formula & system & theory & remark & min. Cu-Cu bond distance [angstrom] & largest bond length d(Cu–Cu) [angstrom] & surface–adsorbate Cu–W bond length [angstrom] \\
\hline
bare Cu(111) & surface Cu atom (bonded to 9 Cu, and to W of the adsorbate; level with the adsorbate-free surface's top heavy atom) beside reacted W(CO)6 (split into C5O5W (on Cu) and CO (on Cu)), coverage 1.14 per nm² & r²SCAN+rVV10 & other products may be lower & 2.50 & 2.55 & 2.74 \\